Calculated properties

Task: estimate the LAK ΔSCF on r²SCAN geometries result for an O atom (of a hydroxyl; neighbours Zn at 1.91 Å (which has 4 O), In at 2.26 Å (4 O); H at 0.977 Å; 0.98 Å from the defect) at interstitial H (charge -1; as a hydroxyl; nearest metals Zn at 2.3 Å, Ga at 2.3 Å, In at 2.6 Å, In at 2.8 Å and In at 2.8 Å) in low-density amorphous structure of InGaZnO₄ at 4.75 grams per cubic centimetre (remark: a learned potential made the glass; it may ionize in a larger cell; metals trap two of the electrons, and in HSE06 such forms are almost never as stable as charge +1; includes a lasting rearrangement of the glass; without the cell's charged background, about 0.2 eV higher per unit of positive charge).
Answer: ΔBE(O 1s) relative to the O mean in the defect-free film 0.03 eV

Task: estimate the PBEsol ΔSCF on r²SCAN+rVV10 geometries result for an O atom (bonded to Mo, and to Hf of the surface) of intact adsorbed MoO2Cl2 on fluorinated (001)-oriented m-HfO₂ slab with 7.6 bridge-bonded F atoms per nm² (adsorbate coverage of 0.95 per nm²) (remark: not checked against measurements; one of several forms of this termination; the surface is metastable, as it has a lower form; partly dissociated, with a bond stretched by over 18%).
Answer: O 1s binding energy shift relative to O bonded to Mo in gas-phase MoO₂Cl₂ -1.52 eV

Q: What does r²SCAN ΔSCF on r²SCAN+rVV10 geometries give for an O atom (in C4H10AlO4; bonded to 2 O) of the adsorbed product of the step O-AlMe(OiPr)* + O3 → O-Al(OiPr)(CH2-OOOH)* (earlier: AlMe2(OiPr) monomer binds at O-H and loses Me as CH4) on low-cristobalite SiO₂ (101) facet terminated by single silanols at 4.9/nm² (adsorbate coverage of 0.61 per nm²) (remark: not checked against measurements; the product may have lower forms; less sure, as electrons probably drifted into a level that the hole pulls down)?
A: The core-level O 1s binding-energy shift (relative to O bonded to 2 O in gaseous O3) is -6.18 eV and the final-state (screening) part of the O 1s shift (relative to O bonded to 2 O in gaseous O3) is -2.12 eV.

Q: What does HSE06 ΔSCF on r²SCAN geometries give for Na incorporated on the In sublattice in c-In₂O₃ (charge 0, on the In site with 6 O at 2.13 to 2.23 Å, atom: O with 1 O at 1.51 Å, 1 Na at 2.22 Å and 2 In at 2.29 to 2.32 Å, 2.2 Å from the defect) (remark: such values missed their lab check)?
A: The binding-energy shift of the O 1s photoemission peak from its position in the defect-free material is 1.95 eV.